Relaxed structures from a DFT study of interstitial H near the interface of amorphous La2O3 on amorphous SiO2

They can include metastable forms and reference structures, such as a clean host or a free molecule. Learned potentials proposed many of the starting structures, and made any amorphous part.

A periodic cell (HLa36O124Si35, charge +1), relaxed in r2SCAN:
196
Lattice="11 0 0 0 11 0 0 0 26.0342" pbc="T T T"
O 4.587 5.732 0.023
Si 1.364 3.876 0.058
La 4.86 10.421 0.066
O 0.912 8.145 0.348
O 5.704 8.071 0.283
La 1.307 0.832 0.436
O 7.383 10.84 0.611
La 8.725 2.967 0.725
O 9.947 0.432 0.804
O 0.095 3.328 0.901
O 2.711 3.327 0.853
La 10.339 6.364 0.884
O 2.959 10.369 1.073
La 2.824 7.011 1.33
O 6.014 3.204 1.562
O 8.753 4.964 2.146
La 7.234 8.949 2.434
O 5.327 10.539 2.438
O 0.946 5.954 2.608
O 9.508 8.283 2.604
La 6.432 5.294 2.723
O 8.587 2.032 2.811
O 1.244 0.903 2.857
O 4.068 5.683 2.91
La 10.042 0.018 3.27
La 6.411 1.473 3.343
La 2.596 3.912 3.299
O 2.669 8.202 3.363
La 2.996 10.506 3.455
O 6.372 7.46 3.994
O 3.817 2.01 4.247
La 9.602 3.922 4.198
La 0.22 7.538 4.187
O 7.863 10.323 4.311
O 6.98 4.041 4.506
O 0.425 9.833 4.829
O 0.975 3.653 4.87
La 4.024 7.135 4.949
H 4.276 1.562 4.984
O 10.062 1.647 5.022
O 3.615 4.889 5.579
O 10.011 5.794 5.611
O 6.12 1.44 5.671
La 1.186 1.489 5.802
La 7.402 8.564 6.045
O 3.012 10.71 5.97
O 1.83 7.341 6.076
La 5.464 3.647 6.275
La 8.366 1.061 6.436
La 1.461 5.111 6.781
O 5.252 8.217 6.819
La 1.309 9.416 7.052
O 8.645 3.133 7.543
O 10.564 0.184 7.646
O 7.357 10.341 7.597
O 1.478 2.776 7.724
O 8.893 7.979 7.742
La 4.844 10.578 7.68
La 8.826 5.658 7.779
O 6.314 5.055 8.039
O 5.063 2.104 8.288
O 10.932 5.25 8.597
O 2.782 9.947 8.649
O 2.921 5.394 8.831
La 4.833 6.848 9.062
La 9.305 9.857 9.142
La 10.551 2.836 9.187
La 7.025 3.004 9.334
La 3.163 2.944 9.387
O 5.188 9.163 9.778
O 8.856 1.388 10.027
O 8.602 4.562 10.137
La 1.189 6.088 10.456
O 0.149 8.601 10.488
O 1.139 3.676 10.724
O 2.625 1.234 10.922
La 2.831 9.834 10.889
O 6.146 6.604 11.104
O 3.211 7.292 11.096
O 8.508 9.843 11.4
O 4.18 3.821 11.518
O 6.529 2.411 11.613
La 6.375 8.889 11.689
La 8.055 5.384 12.153
La 8.524 1.152 12.254
Si 5.383 3.196 12.434
O 4.829 10.568 12.42
La 1.99 2.605 12.593
O 10.65 6.267 12.634
La 10.297 8.771 12.641
La 4.262 6.126 12.789
O 0.019 1.449 13.012
O 1.57 9.703 13.076
O 8.856 3.382 13.239
O 6.004 4.473 13.201
O 1.95 5.095 13.155
O 4.599 2.111 13.408
O 8.188 7.63 13.351
Si 4.741 0.498 13.712
Si 0.578 5.641 13.816
O 5.685 7.73 13.882
O 9.506 10.69 14.023
Si 10.608 0.782 14.45
O 3.343 0.22 14.494
Si 2.067 10.203 14.517
O 6.116 0.339 14.6
Si 7.136 7.76 14.593
Si 9.476 3.5 14.718
O 10.787 4.487 14.658
O 0.958 6.851 14.89
O 0.882 0.096 15.22
O 9.958 2.048 15.292
O 3.531 6.351 15.41
O 2.535 8.898 15.374
O 7.361 9.15 15.407
O 8.31 4.11 15.686
O 7.43 6.583 15.675
Si 2.236 7.363 15.741
Si 6.707 10.53 15.894
O 5.66 4.759 16.176
Si 7.257 5.141 16.36
Si 4.244 5.407 16.59
O 7.811 0.407 16.691
O 3.122 4.288 16.935
O 5.452 10.253 16.879
O 2.083 7.312 17.354
O 0.969 2.885 17.722
O 4.478 6.396 17.852
Si 8.283 1.155 18.038
O 7.612 5.172 17.955
O 9.893 1.332 18.127
O 7.568 2.601 18.171
Si 2.381 3.533 18.162
Si 3.333 7.421 18.401
Si 5.183 9.881 18.422
O 3.912 8.905 18.502
O 3.403 2.378 18.633
Si 10.757 2.552 18.754
O 9.765 3.832 18.916
Si 8.144 3.948 18.876
O 6.521 9.168 19.043
O 4.831 0.228 19.251
O 7.849 0.362 19.37
O 1.966 4.55 19.364
Si 3.761 1.302 19.781
O 2.869 6.945 19.849
Si 7.582 9.925 20.016
O 0.382 2.179 20.214
O 2.428 0.523 20.267
O 9.02 9.211 20.27
O 7.609 4.061 20.4
Si 2.502 5.531 20.527
O 4.396 2.155 21.012
Si 1.099 1 21.075
O 3.833 4.813 21.095
O 0.314 8.209 21.228
O 0.03 10.806 21.169
Si 10.242 9.415 21.338
O 6.783 10.132 21.405
O 1.47 5.919 21.726
Si 4.389 3.523 21.867
Si 7.442 3.813 21.978
Si 1.319 7.463 22.259
O 2.849 8.067 22.268
O 5.869 3.858 22.384
O 1.629 1.524 22.52
O 7.998 2.356 22.472
O 8.145 5 22.803
O 9.547 9.424 22.791
Si 6.278 10.077 22.903
O 4.73 9.665 23.145
O 3.497 3.312 23.21
Si 3.857 8.33 23.481
O 6.355 0.541 23.594
O 7.155 9.014 23.749
Si 2.45 2.162 23.763
O 4.902 7.155 23.841
O 0.806 7.719 23.77
Si 7.54 1.643 23.865
O 8.998 7.125 24.025
Si 8.739 8.7 23.958
Si 8.326 5.662 24.262
O 8.775 0.842 24.568
O 1.353 2.949 24.691
O 0.94 10.289 24.746
O 3.357 1.298 24.793
O 6.985 2.709 24.916
O 3.021 8.608 24.861
O 6.898 5.939 25.02
Si 1.312 8.774 24.959
O 9.246 4.867 25.277
Si 5.545 6.8 25.315
O 9.138 9.298 25.407
La 4.846 3.451 25.678
O 1.405 5.452 25.897
Si 8.806 10.83 25.885

A periodic cell (HLa36O124Si35, charge +1), relaxed in r2SCAN:
196
Lattice="11 0 0 0 11 0 0 0 26.0342" pbc="T T T"
O 4.575 5.739 0.021
Si 1.383 3.85 0.099
O 5.761 8.058 0.265
La 1.303 0.802 0.409
O 0.958 8.139 0.36
O 7.389 10.825 0.562
La 8.714 2.953 0.745
O 9.95 0.397 0.816
O 0.128 3.272 0.945
O 2.755 3.323 0.857
La 10.353 6.373 0.892
O 3.032 10.417 1.023
La 2.825 6.941 1.394
O 6.165 3.256 1.514
O 8.802 4.984 2.169
La 7.244 8.962 2.435
O 5.393 10.496 2.395
O 0.896 6.031 2.634
O 9.574 8.419 2.716
O 1.239 0.761 2.842
O 8.647 2.012 2.827
La 6.489 5.289 2.776
O 4.115 5.694 2.957
La 10.047 0.002 3.304
La 3.133 10.568 3.344
La 6.375 1.498 3.376
La 2.727 3.74 3.358
O 2.68 8.247 3.427
O 4.115 2.092 3.925
O 6.418 7.488 4.03
La 9.722 3.864 4.165
La 0.278 7.58 4.228
O 7.855 10.29 4.378
O 7.041 4.046 4.548
O 1.041 3.466 4.927
La 4.037 7.12 4.98
O 10.051 1.594 5.066
O 0.426 9.858 5.219
H 3.966 0.935 5.411
O 3.62 4.873 5.607
O 10.125 5.727 5.63
O 6.252 1.458 5.734
O 3.44 0.212 5.823
La 1.101 1.267 6.02
La 7.465 8.585 6.02
La 5.449 3.569 6.225
O 1.839 7.305 6.171
La 8.363 1.091 6.477
La 1.471 5 6.74
O 5.292 8.236 6.835
La 0.814 8.996 7.387
O 8.701 3.185 7.604
O 9.261 8.115 7.608
La 8.897 5.695 7.74
O 7.348 10.3 7.666
O 10.507 0.372 7.819
O 1.482 2.739 7.802
La 4.882 10.531 7.761
O 6.316 5.092 8.021
O 5.104 2.091 8.329
O 2.58 9.947 8.418
O 10.952 5.272 8.589
O 2.935 5.333 8.867
La 4.799 6.8 9.022
La 10.54 2.774 9.197
La 9.185 10.013 9.221
La 7.018 3.115 9.331
La 3.183 2.904 9.397
O 5.029 9.186 9.771
O 8.782 1.413 10.097
O 8.589 4.687 10.146
O 0.169 8.821 10.396
La 1.203 5.975 10.478
O 1.127 3.643 10.741
La 2.671 9.819 10.758
O 2.585 1.197 10.91
O 6.083 6.62 11.087
O 3.137 7.293 11.085
O 8.413 9.863 11.439
O 6.489 2.493 11.606
O 4.109 3.841 11.553
La 6.275 8.895 11.691
La 8.013 5.418 12.166
La 8.418 1.179 12.312
O 4.795 10.594 12.393
Si 5.335 3.237 12.45
La 1.967 2.576 12.599
O 10.629 6.317 12.632
La 10.264 8.813 12.61
La 4.204 6.151 12.789
O 10.97 1.446 12.985
O 1.543 9.705 13.041
O 1.903 5.096 13.139
O 8.814 3.402 13.238
O 5.944 4.516 13.221
O 8.16 7.662 13.342
O 4.582 2.124 13.415
Si 4.715 0.506 13.695
Si 0.544 5.664 13.812
O 5.659 7.746 13.878
O 9.482 10.681 14.024
Si 10.582 0.783 14.429
O 3.317 0.226 14.473
Si 2.046 10.203 14.483
O 6.096 0.336 14.581
O 10.746 4.509 14.645
Si 7.113 7.775 14.589
Si 9.447 3.512 14.712
O 0.941 6.854 14.898
O 0.864 0.101 15.187
O 9.934 2.054 15.268
O 2.521 8.9 15.339
O 3.512 6.352 15.407
O 7.331 9.155 15.42
O 8.286 4.108 15.69
O 7.413 6.583 15.655
Si 2.222 7.372 15.737
Si 6.682 10.542 15.892
O 5.647 4.763 16.183
Si 7.241 5.149 16.362
Si 4.23 5.411 16.59
O 7.788 0.425 16.679
O 3.112 4.291 16.936
O 5.426 10.28 16.88
O 2.079 7.342 17.349
O 0.973 2.877 17.724
O 4.467 6.407 17.843
Si 8.275 1.165 18.028
O 7.608 5.182 17.955
O 9.886 1.34 18.102
O 7.56 2.61 18.172
Si 2.385 3.523 18.166
Si 3.327 7.432 18.4
Si 5.186 9.891 18.426
O 3.919 8.91 18.515
O 3.414 2.369 18.624
Si 10.753 2.549 18.747
O 9.766 3.835 18.901
Si 8.144 3.956 18.874
O 6.539 9.176 19.013
O 4.839 0.228 19.272
O 7.858 0.363 19.361
O 1.976 4.531 19.375
Si 3.766 1.307 19.789
O 2.854 6.941 19.838
Si 7.605 9.918 19.996
O 0.364 2.168 20.21
O 9.049 9.215 20.249
O 2.429 0.535 20.273
O 7.62 4.066 20.401
Si 2.513 5.525 20.527
O 4.396 2.169 21.014
Si 1.099 1.008 21.084
O 3.858 4.83 21.087
O 0.334 8.2 21.23
O 0.046 10.8 21.191
Si 10.26 9.405 21.337
O 6.806 10.097 21.386
O 1.48 5.904 21.727
Si 4.401 3.538 21.87
Si 7.458 3.796 21.978
Si 1.335 7.447 22.262
O 2.866 8.046 22.261
O 8.009 2.33 22.449
O 5.885 3.854 22.384
O 1.629 1.554 22.52
O 8.178 4.965 22.813
O 9.553 9.387 22.782
Si 6.304 10.048 22.884
O 4.754 9.643 23.126
O 3.499 3.344 23.208
Si 3.88 8.308 23.47
O 6.387 0.509 23.577
O 7.17 8.985 23.74
Si 7.57 1.616 23.849
Si 2.465 2.182 23.764
O 4.927 7.138 23.832
O 0.831 7.691 23.778
O 9.002 7.095 24.042
Si 8.753 8.669 23.958
Si 8.336 5.627 24.276
O 8.813 0.818 24.547
O 1.368 2.946 24.714
O 0.958 10.259 24.733
O 3.383 1.301 24.763
O 7.007 2.677 24.896
O 3.053 8.598 24.851
O 6.89 5.884 25.01
Si 1.347 8.75 24.962
O 9.26 4.848 25.301
Si 5.559 6.782 25.313
O 9.159 9.272 25.404
La 4.892 3.46 25.695
Si 8.827 10.811 25.87
O 1.393 5.431 25.951
La 4.92 10.407 26.023

A periodic cell (HLa36O124Si35, charge +1), relaxed in r2SCAN:
196
Lattice="11 0 0 0 11 0 0 0 26.0342" pbc="T T T"
O 4.576 5.769 0.021
La 4.897 10.423 0.038
Si 1.359 3.895 0.091
O 5.775 8.085 0.267
O 0.959 8.192 0.365
La 1.349 0.853 0.462
O 7.421 10.87 0.619
La 8.75 2.999 0.677
O 9.998 0.422 0.789
O 2.743 3.376 0.843
La 10.301 6.479 0.854
O 0.123 3.301 0.956
O 3.031 10.456 1.089
La 2.786 6.94 1.393
O 6.059 3.22 1.528
O 8.74 5.012 2.109
La 7.243 8.939 2.428
O 5.399 10.517 2.415
O 0.815 6.05 2.584
O 9.528 8.354 2.592
O 8.658 2.054 2.751
La 6.474 5.252 2.811
O 1.319 0.92 2.943
O 4.11 5.667 2.952
La 6.451 1.502 3.246
La 10.063 0.01 3.257
La 2.82 3.691 3.33
O 2.693 8.232 3.388
La 3.146 10.581 3.476
La 9.809 3.909 4.048
O 6.42 7.443 4.031
O 4.113 2.01 4.103
La 0.212 7.56 4.209
O 7.897 10.361 4.299
O 6.97 3.837 4.527
O 1.089 3.589 4.845
O 0.31 9.843 4.936
O 10.067 1.68 5.005
La 4.029 7.142 4.957
H 5.045 1.219 5.309
O 3.675 4.883 5.637
O 10.069 5.71 5.579
O 5.928 1.097 5.747
La 1.183 1.425 5.814
La 7.415 8.606 6.047
O 2.973 10.646 5.986
O 1.838 7.324 6.099
La 5.427 3.607 6.288
La 8.411 1.071 6.417
La 1.476 5.067 6.756
O 5.264 8.231 6.834
La 1.282 9.371 7.079
O 8.621 3.087 7.579
O 7.406 10.367 7.627
O 10.486 0.297 7.656
O 1.5 2.746 7.72
La 8.839 5.628 7.729
O 8.929 7.969 7.698
La 4.827 10.524 7.723
O 6.303 5.039 7.998
O 5.08 2.109 8.283
O 10.928 5.209 8.565
O 2.735 9.967 8.669
O 2.917 5.358 8.842
La 4.827 6.807 9.06
La 9.289 9.869 9.149
La 10.555 2.78 9.162
La 3.159 2.908 9.396
La 7.025 3.008 9.358
O 5.16 9.131 9.774
O 8.861 1.389 10.074
O 8.575 4.599 10.124
La 1.18 6.04 10.443
O 0.161 8.639 10.487
O 1.129 3.65 10.717
O 2.608 1.21 10.936
La 2.78 9.802 10.903
O 6.121 6.586 11.104
O 3.183 7.264 11.095
O 8.485 9.826 11.392
O 4.167 3.806 11.521
O 6.513 2.393 11.627
La 6.351 8.875 11.689
La 8.044 5.381 12.154
La 8.505 1.139 12.279
Si 5.368 3.183 12.443
O 4.807 10.551 12.422
La 1.973 2.588 12.598
O 10.638 6.261 12.634
La 10.284 8.763 12.637
La 4.244 6.11 12.79
O 0.008 1.43 13.022
O 1.547 9.691 13.095
O 8.847 3.377 13.236
O 5.989 4.462 13.205
O 1.934 5.08 13.151
O 8.169 7.631 13.347
O 4.58 2.098 13.413
Si 4.724 0.484 13.713
Si 0.565 5.633 13.815
O 5.669 7.72 13.881
O 9.5 10.668 14.036
O 3.331 0.206 14.502
Si 10.597 0.767 14.46
Si 2.052 10.194 14.533
O 6.106 0.328 14.595
Si 7.12 7.755 14.592
Si 9.464 3.492 14.716
O 10.775 4.477 14.658
O 0.95 6.839 14.892
O 0.872 0.09 15.238
O 9.939 2.037 15.291
O 3.52 6.342 15.413
O 2.524 8.889 15.384
O 7.339 9.14 15.415
O 8.298 4.101 15.684
O 7.423 6.574 15.666
Si 2.225 7.353 15.746
Si 6.7 10.529 15.895
O 5.65 4.755 16.178
Si 7.247 5.135 16.357
Si 4.238 5.407 16.597
O 7.816 0.407 16.674
O 5.451 10.276 16.893
O 3.118 4.292 16.953
O 2.077 7.305 17.36
O 0.962 2.901 17.735
O 4.477 6.403 17.852
Si 8.285 1.157 18.022
O 7.604 5.171 17.952
O 9.893 1.341 18.119
O 7.562 2.599 18.159
Si 2.377 3.538 18.181
Si 3.33 7.425 18.402
Si 5.179 9.889 18.433
O 3.909 8.911 18.498
O 3.395 2.377 18.646
Si 10.749 2.559 18.761
O 9.749 3.833 18.929
Si 8.128 3.946 18.874
O 6.516 9.169 19.052
O 4.824 0.228 19.273
O 7.854 0.358 19.35
O 1.967 4.553 19.387
Si 3.757 1.307 19.799
O 2.867 6.955 19.852
Si 7.592 9.927 20.009
O 0.373 2.185 20.22
O 2.425 0.533 20.292
O 9.03 9.214 20.266
O 7.573 4.055 20.391
Si 2.51 5.544 20.54
O 4.392 2.168 21.025
Si 1.093 1.015 21.091
O 3.852 4.834 21.094
O 0.321 8.216 21.241
O 0.03 10.814 21.179
Si 10.247 9.421 21.341
O 6.807 10.154 21.401
O 1.485 5.933 21.746
Si 4.385 3.539 21.875
Si 7.435 3.812 21.974
Si 1.331 7.479 22.275
O 2.86 8.081 22.271
O 5.866 3.854 22.407
O 1.613 1.554 22.534
O 8.004 2.356 22.456
O 8.152 5.001 22.784
O 9.549 9.432 22.791
Si 6.289 10.092 22.893
O 4.741 9.684 23.121
O 3.473 3.352 23.209
Si 3.877 8.348 23.476
O 6.367 0.55 23.596
O 7.157 9.03 23.747
Si 2.438 2.193 23.776
O 4.924 7.178 23.838
O 0.829 7.75 23.789
Si 7.558 1.647 23.856
O 8.983 7.133 24.021
Si 8.738 8.709 23.956
Si 8.325 5.661 24.246
O 8.795 0.85 24.561
O 1.342 2.966 24.719
O 3.368 1.335 24.788
O 0.982 10.325 24.756
O 7.005 2.722 24.897
O 3.059 8.643 24.863
O 6.885 5.908 24.998
Si 1.353 8.809 24.971
O 9.268 4.884 25.254
Si 5.56 6.813 25.314
O 9.148 9.3 25.407
La 4.872 3.497 25.645
O 1.359 5.469 25.921
Si 8.839 10.841 25.884

A periodic cell (HLa36O124Si35, charge +2, net moment 1 μB), relaxed in r2SCAN:
196
Lattice="11 0 0 0 11 0 0 0 26.0342" pbc="T T T"
O 4.584 5.752 0.034
La 4.894 10.42 0.035
Si 1.36 3.849 0.128
O 5.755 8.075 0.285
La 1.335 0.796 0.411
O 0.962 8.188 0.363
O 7.415 10.841 0.627
La 8.752 3.001 0.656
O 9.987 0.413 0.773
La 10.281 6.499 0.824
O 2.751 3.342 0.869
O 0.143 3.21 0.993
O 3.033 10.503 1.132
La 2.798 6.938 1.38
O 6.038 3.223 1.518
O 8.751 5.018 2.088
La 7.207 8.913 2.432
O 5.409 10.493 2.431
O 0.799 6.086 2.598
O 9.512 8.373 2.597
O 8.617 2.058 2.726
La 6.465 5.263 2.752
O 4.105 5.67 2.948
O 1.237 0.811 3.115
La 9.909 0.044 3.207
La 6.399 1.54 3.239
La 2.833 3.726 3.357
O 2.74 8.22 3.376
La 3.208 10.539 3.524
O 4.065 1.956 4.033
O 6.398 7.429 4.031
La 9.757 3.929 4.068
La 0.223 7.57 4.163
O 7.899 10.336 4.345
O 6.935 3.863 4.482
O 0.529 10.003 4.707
O 1.05 3.603 4.821
O 10.008 1.683 4.994
La 4.04 7.108 4.964
H 5.035 1.211 5.356
O 3.653 4.844 5.618
O 10.053 5.75 5.556
O 5.941 1.147 5.741
La 1.139 1.446 5.797
O 1.813 7.33 6.034
O 2.995 10.693 6.05
La 7.394 8.586 6.063
La 5.458 3.643 6.31
La 8.4 1.056 6.457
La 1.445 5.084 6.753
O 5.247 8.239 6.829
La 1.347 9.372 7.072
O 10.512 0.13 7.531
O 8.588 3.107 7.554
O 7.372 10.348 7.636
O 1.434 2.773 7.727
La 8.817 5.64 7.736
O 8.913 7.965 7.711
La 4.859 10.519 7.782
O 6.301 5.066 7.998
O 5.075 2.125 8.278
O 10.918 5.259 8.568
O 2.788 9.661 8.672
O 2.902 5.405 8.817
La 4.809 6.863 9.093
La 10.537 2.882 9.226
La 9.302 9.835 9.159
La 3.145 2.958 9.369
La 7.017 3.003 9.367
O 5.224 9.166 9.794
O 8.879 1.377 10.027
O 8.601 4.566 10.123
La 1.187 6.106 10.45
O 0.169 8.633 10.51
O 1.143 3.696 10.72
O 2.579 1.205 10.848
La 2.762 9.8 10.941
O 6.136 6.603 11.115
O 3.206 7.281 11.12
O 8.502 9.826 11.404
O 4.189 3.788 11.492
O 6.523 2.354 11.623
La 6.363 8.887 11.733
La 8.053 5.388 12.162
La 8.538 1.142 12.263
Si 5.379 3.163 12.427
O 4.763 10.534 12.44
La 1.995 2.588 12.577
O 10.656 6.261 12.625
La 10.281 8.761 12.676
La 4.26 6.098 12.816
O 0.04 1.445 13.034
O 1.547 9.701 13.109
O 8.858 3.38 13.227
O 6.004 4.444 13.182
O 1.947 5.069 13.16
O 4.572 2.091 13.396
O 8.178 7.619 13.364
Si 4.709 0.481 13.726
Si 0.576 5.631 13.815
O 5.678 7.704 13.898
O 9.505 10.691 14.021
O 3.314 0.229 14.519
Si 10.605 0.781 14.469
O 6.093 0.321 14.596
Si 7.128 7.749 14.612
Si 2.048 10.2 14.554
Si 9.465 3.5 14.715
O 10.772 4.49 14.658
O 0.956 6.851 14.878
O 0.858 0.082 15.257
O 9.94 2.048 15.292
O 3.519 6.341 15.415
O 2.53 8.892 15.393
O 7.349 9.149 15.405
O 8.29 4.106 15.672
O 7.43 6.581 15.695
Si 2.226 7.354 15.749
Si 6.695 10.527 15.898
O 5.648 4.76 16.168
Si 7.245 5.133 16.365
Si 4.234 5.401 16.6
O 7.808 0.41 16.672
O 3.118 4.28 16.947
O 5.45 10.257 16.895
O 2.071 7.298 17.361
O 0.955 2.897 17.729
O 4.468 6.392 17.859
Si 8.279 1.151 18.024
O 7.596 5.16 17.958
O 9.887 1.335 18.116
O 7.554 2.591 18.167
Si 2.373 3.526 18.173
Si 3.322 7.417 18.406
Si 5.173 9.877 18.436
O 3.9 8.902 18.502
O 3.386 2.361 18.641
Si 10.743 2.553 18.756
O 9.743 3.825 18.934
Si 8.122 3.936 18.88
O 6.507 9.155 19.059
O 4.821 0.218 19.274
O 7.851 0.344 19.349
O 1.97 4.539 19.383
Si 3.751 1.296 19.795
O 2.857 6.946 19.856
Si 7.587 9.915 20.008
O 0.369 2.177 20.215
O 2.422 0.522 20.3
O 9.023 9.198 20.269
O 7.564 4.048 20.398
Si 2.504 5.53 20.536
O 4.383 2.159 21.024
Si 1.084 1.007 21.084
O 3.842 4.826 21.107
O 0.321 8.207 21.246
O 0.023 10.806 21.178
Si 10.244 9.411 21.336
O 6.808 10.145 21.407
O 1.477 5.914 21.744
Si 4.377 3.527 21.875
Si 7.422 3.801 21.975
Si 1.328 7.458 22.267
O 2.858 8.061 22.282
O 5.855 3.84 22.42
O 1.591 1.548 22.535
O 7.992 2.345 22.461
O 8.136 4.989 22.793
O 9.551 9.42 22.792
Si 6.286 10.079 22.894
O 4.74 9.666 23.135
O 3.47 3.33 23.218
Si 3.879 8.328 23.479
O 6.35 0.536 23.608
Si 2.425 2.176 23.77
O 4.926 7.159 23.85
O 0.83 7.717 23.792
O 7.156 9.021 23.756
Si 7.543 1.634 23.853
Si 8.738 8.697 23.95
O 8.989 7.122 24.027
Si 8.327 5.651 24.246
O 8.779 0.832 24.559
O 1.342 2.942 24.742
O 0.984 10.298 24.738
O 3.341 1.299 24.785
O 6.997 2.704 24.907
O 3.06 8.626 24.872
O 6.901 5.909 25.027
Si 1.355 8.779 24.957
O 9.281 4.876 25.25
Si 5.563 6.801 25.324
O 9.15 9.283 25.406
La 4.856 3.48 25.623
Si 8.824 10.821 25.874
O 1.335 5.429 25.982

A periodic cell (HLa36O124Si35, net moment 1 μB), relaxed in r2SCAN:
196
Lattice="11 0 0 0 11 0 0 0 26.0342" pbc="T T T"
O 4.561 5.81 -0.001
La 4.943 10.477 0.013
Si 1.402 3.905 0.062
O 5.744 8.123 0.258
O 0.96 8.239 0.308
La 1.409 0.856 0.497
O 7.472 10.84 0.55
La 8.795 3.024 0.71
O 10.034 0.458 0.768
O 2.784 3.352 0.8
O 0.173 3.311 0.938
La 10.348 6.498 0.856
O 3.067 10.398 1.087
La 2.831 7.131 1.386
O 6.101 3.335 1.492
O 8.814 5.003 2.145
O 5.438 10.709 2.326
O 0.929 6.182 2.544
O 9.497 8.303 2.492
La 7.253 9.051 2.499
O 8.64 2.073 2.784
La 6.493 5.4 2.755
O 4.133 5.785 2.929
O 1.362 0.882 2.964
La 10.091 0.037 3.246
La 6.396 1.678 3.253
La 2.765 3.899 3.277
O 2.781 8.358 3.389
La 3.285 10.625 3.49
O 6.418 7.491 4.04
O 4.032 2.214 4.139
La 9.669 3.908 4.167
La 0.112 7.552 4.215
O 7.975 10.327 4.324
O 6.892 3.993 4.468
O 1.017 3.747 4.772
O 0.163 9.782 4.933
O 10.196 1.681 4.982
La 4 7.184 4.99
H 5.983 0.468 5.59
La 1.374 1.563 5.65
O 3.571 4.926 5.608
O 9.976 5.76 5.627
O 6.364 1.378 5.686
O 1.749 7.344 6.032
La 7.286 8.583 6.098
O 2.868 10.725 6.079
La 5.29 3.527 6.174
La 8.654 0.9 6.456
La 1.39 5.132 6.751
O 5.232 7.968 6.996
La 1.196 9.41 7.069
O 8.716 3.009 7.528
O 1.47 2.77 7.663
O 7.343 10.369 7.683
O 10.514 0.105 7.791
La 8.732 5.57 7.76
La 4.76 10.422 7.784
O 8.736 7.885 7.855
O 6.223 4.822 8.044
O 4.953 1.963 8.2
O 10.858 5.216 8.594
O 2.756 9.542 8.681
O 2.85 5.37 8.836
La 4.793 6.755 9.062
La 6.992 2.813 9.213
La 10.543 2.763 9.164
La 9.202 9.756 9.232
La 3.143 2.932 9.326
O 5.183 9.104 9.837
O 8.871 1.305 10.071
O 8.518 4.435 10.091
La 1.129 6.052 10.436
O 0.093 8.539 10.578
O 1.114 3.643 10.708
O 2.566 1.158 10.811
La 2.754 9.729 10.908
O 6.112 6.537 11.141
O 3.156 7.227 11.17
O 6.483 2.333 11.545
O 4.137 3.757 11.492
O 8.449 9.787 11.487
La 6.318 8.818 11.738
La 8.006 5.299 12.082
La 8.498 1.116 12.263
Si 5.353 3.121 12.382
La 1.974 2.529 12.523
O 4.737 10.476 12.458
O 10.643 6.199 12.635
La 10.254 8.707 12.709
La 4.228 6.039 12.801
O 0 1.431 13.047
O 1.525 9.702 13.113
O 5.98 4.38 13.17
O 1.925 4.987 13.216
O 8.823 3.346 13.253
O 4.565 2.042 13.363
O 8.159 7.535 13.378
Si 4.696 0.444 13.721
Si 0.553 5.579 13.83
O 5.65 7.65 13.928
O 9.488 10.666 14.061
O 3.316 0.202 14.546
Si 10.583 0.765 14.479
O 6.089 0.303 14.588
Si 7.11 7.699 14.612
Si 2.031 10.194 14.552
Si 9.435 3.475 14.732
O 10.725 4.481 14.708
O 0.936 6.822 14.881
O 0.853 0.085 15.266
O 9.923 2.029 15.319
O 3.499 6.33 15.411
O 2.498 8.879 15.397
O 7.341 9.117 15.388
O 8.257 4.069 15.7
O 7.41 6.569 15.74
Si 2.204 7.338 15.739
Si 6.7 10.5 15.876
O 5.628 4.735 16.173
Si 7.224 5.111 16.376
Si 4.222 5.399 16.59
O 7.806 0.387 16.664
O 5.455 10.236 16.88
O 3.102 4.289 16.961
O 2.063 7.287 17.358
O 0.956 2.889 17.736
O 4.475 6.4 17.839
Si 8.28 1.134 18.011
O 7.575 5.14 17.972
O 9.888 1.319 18.117
O 7.553 2.571 18.173
Si 2.372 3.521 18.182
Si 3.323 7.414 18.391
Si 5.181 9.864 18.421
O 3.899 8.9 18.495
O 3.397 2.357 18.625
Si 10.743 2.539 18.759
O 9.741 3.81 18.929
Si 8.118 3.92 18.884
O 6.514 9.136 19.04
O 4.835 0.212 19.254
O 7.849 0.326 19.333
O 1.972 4.522 19.404
Si 3.769 1.293 19.78
O 2.87 6.932 19.839
Si 7.606 9.889 19.984
O 0.374 2.166 20.214
O 9.056 9.185 20.2
O 2.437 0.521 20.274
O 7.576 4.051 20.401
Si 2.526 5.526 20.541
O 4.412 2.159 20.996
Si 1.105 0.998 21.079
O 3.877 4.824 21.083
O 0.046 10.791 21.144
O 0.348 8.198 21.183
Si 10.264 9.394 21.288
O 6.851 10.103 21.389
O 1.512 5.931 21.75
Si 4.398 3.521 21.864
Si 7.445 3.817 21.986
Si 1.358 7.491 22.242
O 2.887 8.094 22.232
O 5.874 3.832 22.412
O 1.629 1.531 22.518
O 8.043 2.376 22.458
O 9.546 9.402 22.723
O 8.134 5.022 22.791
Si 6.326 10.096 22.881
O 4.771 9.7 23.08
O 3.476 3.33 23.183
Si 3.897 8.373 23.444
O 6.405 0.567 23.551
O 0.835 7.805 23.738
Si 2.451 2.17 23.768
O 4.943 7.204 23.812
O 7.187 9.053 23.765
Si 7.598 1.652 23.854
Si 8.772 8.716 23.935
O 8.995 7.138 24.007
Si 8.323 5.678 24.256
O 8.847 0.849 24.519
O 1.361 2.96 24.695
O 1.015 10.384 24.721
O 3.394 1.319 24.771
O 3.065 8.676 24.813
O 7.038 2.709 24.906
Si 1.362 8.863 24.923
O 6.886 5.942 25.008
O 9.263 4.897 25.259
Si 5.553 6.851 25.306
O 9.25 9.321 25.35
La 4.902 3.55 25.631
Si 8.901 10.847 25.848
O 1.411 5.478 25.902
